First-principles data

With PET-OMat-S (machine-learned potential), we obtain for Rb3AgI4 [Cmmm] a bulk elastic modulus of 6 GPa.

Calculations on Ag4AuSn [C2] (-3.6% uniaxial strain along [001]) with r²SCAN yield a softest optical mode frequency at q = 0 (negative if unstable) of 58.65 cm⁻¹.

Calculations on Y₂AgGa [P4/mmm, No. 123] with r²SCAN yield a volume of 23.3 A^3/atom.

With GGA-PBEsol, we obtain for Zr₄P₃N [Pm3̄m, No. 221] a ΔEf of -1.31 eV/atom.